Computed values

At the AK13 level, the rubidium mercury antimonide Rb<sub>4</sub>HgSb<sub>2</sub> (No. 166) shows a hole mass (harmonic mean over directions) of 3.361 m_e.

According to PBEsol, ZrZnGa intermetallic (No. 12) has a formation energy of -0.53 eV/atom.